According to r²SCAN+D3, amorphous gallium-arsenic-selenium (11.5 at.% Ga, 39 at.% As and 49.5 at.% Se) (remark: a learned potential made the glass) has a formation energy per atom of -0.165 eV/atom.
At the r2SCAN level, amorphous Si₂₃.₄Mg₁₄.₉O₆₁.₇ (remark: a learned potential made the glass) shows a formation energy per atom of -2.913 eV/atom.
According to r2SCAN, amorphous Si₂₈.₅La₅.₈O₆₅.₇ (remark: a learned potential made the glass) has a formation energy per atom of -3.04 eV/atom.
At the r²SCAN+D3 level, amorphous antimony-tellurium (19 at.% Sb and 81 at.% Te) (remark: a learned potential made the glass) shows a formation energy per atom of 0.0495 eV/atom.